Relaxed structures from a DFT study of S on Zn's site at the Zn core of the 30° Shockley partial in ZnS (F-43m)

They can include metastable forms and reference structures, such as a clean host or a free molecule. Learned potentials proposed many of the starting structures, and made any amorphous part.

The defect in the perfect supercell (S289Zn287), relaxed in r2SCAN:
576
Lattice="19.8046 -18.672 0 19.8046 18.672 0 0 0 15.2456" pbc="T T T"
S 19.807 -16.339 0
Zn 22.007 -15.561 0
S 15.405 -13.227 0
S 22.007 -13.226 -0.001
Zn 17.605 -12.45 0
Zn 24.207 -12.448 0
S 11.004 -10.113 0.001
S 17.605 -10.116 -0.001
Zn 13.204 -9.336 0
Zn 19.805 -9.338 -0.001
Zn 26.41 -9.338 0.001
S 13.203 -7.002 0
Zn 8.804 -6.222 0
Zn 15.403 -6.225 -0.001
Zn 28.608 -6.216 0.05
S 8.804 -3.889 0
S 15.404 -3.892 -0.002
S 35.223 -3.912 0.016
Zn 4.404 -3.111 0.001
Zn 11.004 -3.112 -0.001
S 4.404 -0.777 0
S 11.004 -0.779 -0.001
S 17.606 -0.781 -0.001
S 37.411 -0.782 0.001
Zn 0.002 -0.002 0.002
Zn 6.604 0.001 0
Zn 13.205 -0.003 -0.001
Zn 33.012 0.001 0.003
S 6.604 2.335 0
S 13.206 2.33 0.001
S 19.806 2.332 0.001
S 33.008 2.335 -0.001
Zn 8.805 3.112 0
Zn 15.408 3.105 0.002
Zn 22.005 3.113 -0.001
Zn 28.605 3.118 -0.001
Zn 35.21 3.112 0.001
S 8.808 5.447 -0.001
S 15.41 5.435 0.008
S 22.007 5.446 0.003
S 28.607 5.451 0.001
Zn 11.013 6.223 0.008
Zn 17.607 6.224 0.007
Zn 24.206 6.226 0.001
Zn 30.808 6.226 0.001
S 11.032 8.552 0.014
S 17.608 8.556 0.012
S 24.208 8.559 0.003
Zn 19.806 9.336 0.008
Zn 26.407 9.339 0.002
S 19.817 11.669 0.009
S 26.409 11.672 0.001
Zn 22.013 12.449 0.004
S 22.01 14.783 0.002
Zn 17.608 15.552 0.01
Zn 30.801 -3.108 0.053
Zn 13.244 9.386 0.063
S 13.249 11.639 0.052
Zn 15.372 12.398 0.064
Zn 18.706 -15.562 1.906
S 18.706 -13.227 1.905
S 25.31 -13.225 1.905
Zn 14.304 -12.448 1.906
Zn 20.906 -12.449 1.905
S 14.304 -10.115 1.906
S 20.906 -10.115 1.904
S 27.513 -10.113 1.903
Zn 9.903 -9.334 1.906
Zn 16.504 -9.338 1.905
Zn 23.107 -9.338 1.903
S 9.903 -7.001 1.906
S 16.503 -7.004 1.904
S 23.104 -7.003 1.899
S 29.734 -7.001 1.91
Zn 31.981 -6.272 1.881
Zn 12.103 -6.224 1.905
Zn 18.702 -6.226 1.903
Zn 25.303 -6.225 1.898
S 5.505 -3.888 1.907
S 12.104 -3.891 1.905
S 18.704 -3.892 1.903
S 25.306 -3.89 1.897
S 31.916 -3.911 1.913
Zn 7.705 -3.111 1.906
Zn 14.304 -3.114 1.904
Zn 20.903 -3.112 1.901
Zn 27.505 -3.11 1.902
Zn 34.111 -3.119 1.906
S 1.104 -0.776 1.907
S 7.704 -0.777 1.906
S 14.305 -0.781 1.905
S 20.905 -0.779 1.903
S 27.507 -0.777 1.899
S 34.11 -0.782 1.906
Zn 3.304 0.002 1.906
Zn 9.904 -0.001 1.905
Zn 16.506 -0.005 1.905
Zn 23.104 0.002 1.901
Zn 29.706 0.007 1.903
Zn 36.31 -0.003 1.906
S 3.304 2.336 1.906
S 9.904 2.332 1.906
S 16.507 2.327 1.908
S 23.105 2.335 1.905
S 29.707 2.339 1.903
S 36.31 2.332 1.906
Zn 5.504 3.113 1.905
Zn 12.106 3.106 1.908
Zn 18.706 3.11 1.907
Zn 25.305 3.115 1.903
Zn 31.909 3.113 1.905
S 12.109 5.437 1.911
S 18.708 5.443 1.912
S 25.306 5.448 1.907
S 31.908 5.447 1.906
Zn 7.707 6.225 1.905
Zn 14.316 6.202 1.923
Zn 20.906 6.225 1.909
Zn 27.506 6.228 1.906
S 14.33 8.519 1.943
S 20.91 8.558 1.913
S 27.507 8.561 1.907
Zn 9.913 9.338 1.902
Zn 16.512 9.332 1.928
Zn 23.108 9.338 1.909
S 16.551 11.661 1.944
S 23.113 11.671 1.91
Zn 18.731 12.446 1.924
Zn 25.311 12.451 1.907
S 18.716 14.781 1.913
Zn 20.913 15.562 1.909
S 19.806 -16.339 3.811
Zn 22.007 -15.56 3.811
S 15.405 -13.228 3.811
S 22.008 -13.226 3.811
Zn 17.605 -12.45 3.811
Zn 24.208 -12.448 3.81
S 11.003 -10.113 3.812
S 17.605 -10.116 3.81
S 24.208 -10.114 3.808
Zn 13.204 -9.336 3.811
Zn 19.805 -9.338 3.809
Zn 26.41 -9.336 3.807
S 13.203 -7.003 3.811
S 19.803 -7.004 3.807
S 26.408 -7.001 3.8
Zn 8.805 -6.222 3.812
Zn 15.402 -6.226 3.809
Zn 22.002 -6.224 3.804
Zn 28.613 -6.225 3.797
S 8.804 -3.889 3.812
S 15.404 -3.892 3.81
S 22.004 -3.891 3.805
S 28.607 -3.889 3.803
S 35.213 -3.897 3.814
Zn 4.407 -3.109 3.813
Zn 11.005 -3.112 3.811
Zn 17.603 -3.114 3.808
Zn 24.203 -3.111 3.802
Zn 30.811 -3.114 3.8
S 4.404 -0.776 3.812
S 11.004 -0.779 3.811
S 17.605 -0.782 3.811
S 24.205 -0.777 3.805
S 30.807 -0.777 3.803
S 37.411 -0.781 3.812
Zn 0.001 -0.001 3.812
Zn 6.605 0.002 3.811
Zn 13.205 -0.004 3.812
Zn 19.804 0 3.809
Zn 26.404 0.003 3.804
Zn 33.009 -0.002 3.809
S 6.605 2.336 3.811
S 13.207 2.328 3.814
S 19.806 2.333 3.813
S 26.405 2.337 3.808
S 33.008 2.333 3.811
Zn 8.806 3.113 3.811
Zn 15.41 3.098 3.818
Zn 22.004 3.113 3.811
Zn 28.605 3.118 3.807
Zn 35.209 3.11 3.811
S 8.807 5.447 3.811
S 15.416 5.427 3.828
S 22.007 5.447 3.815
S 28.606 5.45 3.81
Zn 11.009 6.225 3.812
Zn 17.611 6.218 3.821
Zn 24.206 6.227 3.812
Zn 30.808 6.226 3.811
S 17.619 8.549 3.83
S 11.012 8.558 3.812
S 24.208 8.56 3.815
Zn 13.221 9.331 3.821
Zn 19.814 9.334 3.822
Zn 26.407 9.34 3.812
S 13.22 11.66 3.838
S 19.828 11.667 3.829
S 26.41 11.673 3.814
Zn 15.416 12.435 3.822
Zn 22.021 12.45 3.82
S 22.013 14.784 3.815
Zn 17.607 15.555 3.814
Zn 18.705 -15.562 5.717
S 18.706 -13.228 5.716
S 25.309 -13.225 5.716
Zn 14.304 -12.449 5.716
Zn 20.906 -12.45 5.716
S 14.304 -10.115 5.716
S 20.905 -10.116 5.715
S 27.509 -10.113 5.714
Zn 9.904 -9.334 5.717
Zn 16.504 -9.338 5.715
Zn 23.105 -9.337 5.713
S 9.904 -7 5.718
S 16.501 -7.004 5.714
S 23.101 -7.003 5.708
S 29.705 -7.001 5.707
Zn 12.104 -6.224 5.717
Zn 18.7 -6.226 5.711
Zn 25.3 -6.223 5.7
Zn 31.906 -6.221 5.698
S 5.505 -3.888 5.719
S 12.104 -3.89 5.717
S 18.703 -3.893 5.713
S 25.303 -3.889 5.707
S 31.906 -3.886 5.71
Zn 7.705 -3.11 5.718
Zn 14.305 -3.114 5.716
Zn 20.902 -3.112 5.71
Zn 27.503 -3.108 5.704
Zn 34.111 -3.116 5.713
S 1.103 -0.778 5.718
S 7.704 -0.776 5.717
S 14.306 -0.781 5.718
S 20.904 -0.779 5.714
S 27.504 -0.774 5.708
S 34.108 -0.78 5.716
Zn 3.303 0 5.717
Zn 9.905 0 5.717
Zn 16.507 -0.006 5.719
Zn 23.102 0.002 5.71
Zn 29.704 0.006 5.703
Zn 36.309 -0.002 5.716
S 3.303 2.334 5.717
S 9.905 2.334 5.717
S 16.509 2.325 5.724
S 23.105 2.335 5.715
S 29.705 2.34 5.711
S 36.309 2.332 5.717
Zn 5.504 3.112 5.716
Zn 12.107 3.11 5.718
Zn 18.708 3.108 5.721
Zn 25.304 3.116 5.712
Zn 31.908 3.113 5.715
S 12.108 5.444 5.719
S 18.711 5.441 5.728
S 25.307 5.449 5.717
S 31.908 5.447 5.716
Zn 7.705 6.225 5.715
Zn 14.311 6.216 5.724
Zn 20.909 6.223 5.723
Zn 27.505 6.231 5.714
S 14.314 8.546 5.733
S 20.913 8.556 5.729
S 27.507 8.563 5.718
Zn 9.908 9.336 5.711
Zn 16.512 9.331 5.728
Zn 23.111 9.337 5.723
S 16.519 11.665 5.734
S 23.115 11.67 5.727
Zn 18.715 12.445 5.725
Zn 25.313 12.45 5.721
S 18.709 14.78 5.721
Zn 20.909 15.559 5.719
S 19.806 -16.339 7.623
Zn 22.006 -15.561 7.622
S 15.404 -13.227 7.622
S 22.006 -13.227 7.622
Zn 17.605 -12.45 7.622
Zn 24.206 -12.449 7.621
S 11.004 -10.111 7.623
S 17.603 -10.117 7.621
S 24.205 -10.115 7.62
Zn 13.204 -9.335 7.622
Zn 19.803 -9.339 7.62
Zn 26.405 -9.336 7.616
S 13.204 -7.002 7.622
S 19.796 -7.005 7.616
S 26.394 -7.001 7.608
Zn 8.806 -6.222 7.624
Zn 15.404 -6.225 7.621
Zn 21.992 -6.224 7.608
Zn 28.591 -6.221 7.597
S 8.805 -3.888 7.624
S 15.405 -3.892 7.622
S 22 -3.891 7.615
S 28.601 -3.885 7.611
S 35.21 -3.891 7.624
Zn 4.403 -3.111 7.624
Zn 11.005 -3.111 7.623
Zn 17.605 -3.116 7.621
Zn 24.198 -3.108 7.609
Zn 30.8 -3.098 7.601
S 4.403 -0.777 7.623
S 11.005 -0.778 7.623
S 17.607 -0.783 7.624
S 24.202 -0.775 7.615
S 30.802 -0.766 7.61
S 37.41 -0.779 7.623
Zn 0.002 -0.002 7.623
Zn 6.603 0 7.623
Zn 13.206 -0.001 7.623
Zn 19.806 -0.002 7.622
Zn 26.399 0.007 7.61
Zn 33.007 0.002 7.619
S 6.604 2.334 7.622
S 13.206 2.332 7.624
S 19.808 2.331 7.626
S 26.404 2.34 7.617
S 33.008 2.336 7.621
Zn 8.804 3.112 7.622
Zn 15.408 3.108 7.627
Zn 22.007 3.112 7.624
Zn 28.601 3.126 7.611
Zn 35.209 3.111 7.622
S 8.804 5.446 7.622
S 15.409 5.441 7.632
S 22.009 5.445 7.628
S 28.606 5.457 7.619
Zn 11.006 6.222 7.622
Zn 17.609 6.221 7.631
Zn 24.208 6.225 7.625
Zn 30.808 6.228 7.622
S 11.005 8.557 7.622
S 17.609 8.555 7.638
S 24.21 8.559 7.628
Zn 13.206 9.331 7.625
Zn 19.809 9.334 7.632
Zn 26.409 9.339 7.625
S 13.212 11.664 7.585
S 19.81 11.668 7.635
S 26.411 11.672 7.627
Zn 15.41 12.447 7.626
Zn 22.01 12.448 7.63
S 22.008 14.782 7.626
Zn 17.607 15.558 7.624
Zn 31.879 -6.204 9.433
Zn 18.706 -15.562 9.528
S 18.704 -13.228 9.528
S 25.306 -13.227 9.527
Zn 20.904 -12.451 9.527
Zn 14.305 -12.446 9.528
S 14.304 -10.113 9.528
S 20.902 -10.118 9.526
S 27.504 -10.115 9.525
Zn 9.904 -9.334 9.529
Zn 16.505 -9.337 9.527
Zn 23.101 -9.34 9.524
Zn 29.703 -9.336 9.519
S 9.905 -7 9.53
S 16.503 -7.004 9.527
S 23.081 -7.006 9.515
S 29.69 -7.002 9.503
Zn 12.105 -6.223 9.528
Zn 18.703 -6.226 9.526
Zn 25.269 -6.22 9.496
S 5.504 -3.889 9.53
S 12.105 -3.89 9.528
S 18.705 -3.893 9.527
S 25.295 -3.887 9.515
S 31.902 -3.875 9.507
Zn 7.704 -3.111 9.529
Zn 14.305 -3.113 9.527
Zn 20.904 -3.114 9.524
Zn 27.49 -3.1 9.508
Zn 34.106 -3.108 9.521
S 1.101 -0.779 9.529
S 7.704 -0.777 9.528
S 14.306 -0.78 9.528
S 20.906 -0.78 9.527
S 27.499 -0.767 9.516
S 34.108 -0.776 9.527
Zn 3.302 -0.001 9.529
Zn 9.904 0 9.528
Zn 16.506 -0.003 9.529
Zn 23.105 0 9.525
Zn 29.691 0.034 9.498
Zn 36.311 -0.001 9.528
S 3.302 2.333 9.528
S 9.905 2.334 9.528
S 16.508 2.33 9.532
S 23.108 2.334 9.529
S 36.309 2.333 9.528
S 29.702 2.36 9.518
Zn 5.503 3.111 9.528
Zn 12.106 3.11 9.529
Zn 18.707 3.11 9.531
Zn 25.307 3.114 9.527
Zn 31.909 3.118 9.526
S 12.106 5.445 9.529
S 18.709 5.443 9.536
S 25.308 5.448 9.531
S 31.909 5.451 9.528
Zn 7.702 6.221 9.526
Zn 14.309 6.22 9.535
Zn 20.908 6.223 9.534
Zn 27.507 6.228 9.529
S 14.304 8.559 9.54
S 20.909 8.557 9.538
S 27.509 8.561 9.531
Zn 16.51 9.332 9.542
Zn 23.109 9.336 9.534
S 16.499 11.67 9.544
S 23.11 11.67 9.535
Zn 18.707 12.445 9.538
Zn 25.309 12.449 9.531
S 18.705 14.78 9.531
Zn 20.907 15.558 9.531
S 13.236 11.636 11.292
S 19.805 -16.34 11.434
Zn 22.006 -15.563 11.434
S 15.405 -13.224 11.434
S 22.004 -13.229 11.433
Zn 24.204 -12.453 11.432
Zn 17.606 -12.449 11.434
S 11.004 -10.112 11.435
S 17.604 -10.115 11.433
S 24.201 -10.119 11.431
Zn 13.205 -9.335 11.434
Zn 19.804 -9.338 11.433
Zn 26.399 -9.341 11.427
S 13.204 -7.002 11.434
S 19.801 -7.005 11.432
S 26.348 -7.007 11.403
Zn 8.805 -6.222 11.435
Zn 15.404 -6.225 11.433
Zn 21.999 -6.225 11.43
Zn 28.525 -6.208 11.358
S 8.804 -3.889 11.434
S 15.405 -3.892 11.433
S 22.004 -3.892 11.43
S 28.59 -3.878 11.414
S 35.207 -3.888 11.434
Zn 4.402 -3.112 11.435
Zn 11.005 -3.112 11.434
Zn 17.605 -3.114 11.432
Zn 24.202 -3.111 11.427
Zn 30.768 -3.04 11.364
S 4.402 -0.778 11.435
S 11.005 -0.778 11.434
S 17.607 -0.781 11.434
S 24.206 -0.778 11.43
S 37.409 -0.779 11.435
S 30.791 -0.719 11.404
Zn 0.002 -0.002 11.435
Zn 6.603 -0.001 11.434
Zn 13.205 -0.001 11.434
Zn 19.806 -0.001 11.433
Zn 26.405 0.004 11.428
Zn 33.009 0.009 11.43
S 6.603 2.334 11.434
S 13.206 2.332 11.435
S 19.808 2.332 11.437
S 26.407 2.337 11.433
S 33.01 2.342 11.433
Zn 8.804 3.11 11.434
Zn 15.407 3.11 11.437
Zn 22.007 3.112 11.435
Zn 28.605 3.12 11.433
Zn 35.212 3.115 11.434
S 8.802 5.445 11.434
S 15.406 5.444 11.442
S 22.008 5.445 11.439
S 28.607 5.452 11.435
Zn 11.006 6.211 11.436
Zn 17.607 6.222 11.441
Zn 24.207 6.225 11.436
Zn 30.809 6.227 11.434
S 11 8.552 11.43
S 17.607 8.556 11.446
S 24.209 8.559 11.439
Zn 19.807 9.335 11.442
Zn 26.408 9.338 11.436
S 19.806 11.669 11.443
S 26.41 11.672 11.436
Zn 22.007 12.447 11.439
S 22.007 14.782 11.437
Zn 17.613 15.56 11.438
Zn 13.211 9.273 11.475
Zn 15.456 12.46 11.478
S 31.526 -5.963 12.686
Zn 18.708 -15.56 13.341
S 18.706 -13.227 13.34
S 25.305 -13.228 13.339
Zn 14.305 -12.447 13.34
Zn 20.906 -12.45 13.339
S 14.304 -10.114 13.34
S 20.905 -10.116 13.339
S 27.504 -10.117 13.336
Zn 9.904 -9.334 13.341
Zn 16.505 -9.337 13.339
Zn 23.104 -9.338 13.338
S 29.54 -7.053 13.29
S 9.904 -7.001 13.341
S 16.503 -7.004 13.339
S 23.099 -7.004 13.337
Zn 12.104 -6.224 13.34
Zn 18.703 -6.226 13.338
Zn 25.296 -6.223 13.333
S 5.504 -3.889 13.341
S 12.104 -3.89 13.339
S 18.705 -3.892 13.338
S 25.304 -3.89 13.334
S 31.895 -3.703 13.3
Zn 7.704 -3.111 13.34
Zn 14.305 -3.113 13.338
Zn 20.904 -3.113 13.336
Zn 27.501 -3.107 13.328
S 1.102 -0.779 13.341
S 7.704 -0.777 13.34
S 14.305 -0.78 13.339
S 20.906 -0.779 13.338
S 27.506 -0.775 13.335
S 34.111 -0.772 13.338
Zn 3.302 -0.001 13.341
Zn 9.904 0 13.34
Zn 16.506 -0.003 13.339
Zn 23.105 0.001 13.336
Zn 29.703 0.01 13.335
Zn 36.315 0.004 13.343
S 3.302 2.333 13.34
S 9.904 2.334 13.34
S 16.507 2.33 13.341
S 23.107 2.334 13.34
S 29.706 2.343 13.339
S 36.311 2.336 13.34
Zn 5.502 3.11 13.34
Zn 12.106 3.11 13.341
Zn 18.706 3.111 13.342
Zn 25.306 3.114 13.339
Zn 31.909 3.116 13.34
S 12.107 5.443 13.343
S 18.707 5.444 13.346
S 25.308 5.448 13.342
S 31.909 5.449 13.34
Zn 7.701 6.217 13.341
Zn 20.906 6.224 13.344
Zn 27.507 6.228 13.341
S 20.908 8.558 13.347
S 27.508 8.561 13.342
Zn 23.107 9.337 13.344
S 23.11 11.67 13.343
Zn 25.309 12.45 13.341
S 18.707 14.78 13.344
Zn 20.907 15.559 13.343
Zn 34.172 -3.106 13.366
Zn 14.31 6.221 13.353
S 14.309 8.55 13.374
Zn 9.922 9.268 13.362
Zn 16.505 9.335 13.352
S 16.511 11.668 13.374
Zn 18.707 12.444 13.354
S 24.208 -10.114 15.243
S 19.802 -7.004 15.243
S 26.409 -7.001 15.236
Zn 22 -6.225 15.242
S 22.004 -3.891 15.242
S 28.608 -3.889 15.236
Zn 17.604 -3.114 15.243
Zn 24.203 -3.111 15.24
S 24.206 -0.777 15.242
S 30.806 -0.772 15.241
Zn 19.805 -0.001 15.243
Zn 26.405 0.003 15.241
S 26.406 2.336 15.244
